Computed values

At the r2SCAN+rVV10 level, beta-MoB (Cmcm) (partner: GaN(10-10), face: (0 2 1)) shows a work of adhesion to the GaN(10−10) surface from r2SCAN with the rVV10 van der Waals correction of 2.84 J/m^2, a ratio of work of adhesion to work of cohesion for the interface with GaN(10−10) (DFT, r2SCAN+rVV10) of 0.39 and a r2SCAN+rVV10 interface energy with GaN(10−10) of 2.88 J/m^2.

According to r2SCAN+rVV10 with HSE06 band edges, I41/amd Sn(110) on Pm-3m BaZrO3(100), fit 2 (remark: this method failed a lab check: a barrier's change between two metals on one substrate) has an n-type Schottky barrier of 1.50 eV and a p-type Schottky barrier of 3.18 eV.

According to r2SCAN+rVV10 with HSE06 band edges, the Th(100)/LiF(100) contact (remark: this method failed a lab check: a barrier's change between two metals on one substrate) has an n-type Schottky barrier of 4.53 eV and a p-type Schottky barrier of 7.32 eV.

At the r2SCAN+rVV10 with HSE06 band edges level, BaF2(111) on an Ag2BaS2(0001) substrate shows a barrier height for holes going from BaF2 to Ag2BaS2 of -3.72 eV and a barrier height for electrons going from Ag2BaS2 to BaF2 of 3.13 eV.

According to r2SCAN+rVV10, C2/m TaTe2(20-1) on Fm-3m LiBr(100) (remark: this method failed a lab check: work of separation) has an interfacial work of separation of 0.221 J/m^2.

At the r2SCAN+rVV10 level, Sr3P2O8(01-12) on an InP(110) substrate shows an interfacial work of separation of 0.495 J/m^2, a d_min (film–substrate) of 2.31 Å and a dipole-induced potential shift at the interface of -1.46 eV.

According to an estimate of the branch point (r2SCAN+rVV10), Tl3Ga5O12 (Cm) has a charge neutrality level above the VBM of 2.55 eV.

According to r2SCAN+rVV10, Ho(10-10) on a cubic ZnS(100) substrate (remark: this method failed a lab check: work of separation) has an interfacial work of separation of 2.81 J/m^2.

At the r2SCAN+rVV10 level, I41md TaAs(101) on F-43m BAs(111)B, fit 3 shows a d_min (film–substrate) of 2.18 Å and a dipole-induced potential shift at the interface of -0.0366 eV.

At the r2SCAN+rVV10 with HSE06 band edges level, P63mc PbI2(0001) [4H polytype] on P63mc CdS(10-10) shows a barrier height for holes going from PbI2 to CdS of 0.0782 eV and a barrier height for electrons going from CdS to PbI2 of 0.0856 eV.

At the r²SCAN level, Ti3TaN (Pm-3m) shows a −ΔE for reaction with Mg(s) of 0.00 eV per Mg atom and a first-step magnesium uptake by weight of starting material of 0.0 %.

At the r2SCAN+rVV10 level, PtO2(010) on a KF(100) substrate shows an interfacial work of separation of 0.233 J/m^2, a d_min (film–substrate) of 2.76 Å and a dipole-induced potential shift at the interface of 0.873 eV.

At the r²SCAN level, Re on Si(110) shows a specific interface energy γi of 0.939 J/m^2.

When the interface of Si with La2Hf2O7 is measured, the valence band offset is 2.4 eV (in size, film, internal photoemission) and the conduction band offset is 2.1 eV (La2Hf2O7's edge is the higher, film, internal photoemission). According to r2SCAN+rVV10 with HSE06 band edges, Fd-3m Si(110) on Fd-3m La2Hf2O7(110) has a barrier height for holes going from Si to La2Hf2O7 of 3.26 eV and a barrier height for electrons going from La2Hf2O7 to Si of -1.53 eV.

According to r2SCAN+rVV10, Ni3Sn4(100) on a Cu2SiSe3(010) substrate (remark: this method failed a lab check: work of separation) has an interfacial work of separation of 1.71 J/m^2.

According to r2SCAN+rVV10, Fm-3m Li2Se(110) on Imma Zn2SnO4(001) [spinel (100)], fit 2 has an interfacial work of separation of 1.19 J/m^2, a d_min (film–substrate) of 1.79 Å and a dipole-induced potential shift at the interface of 0.0576 eV.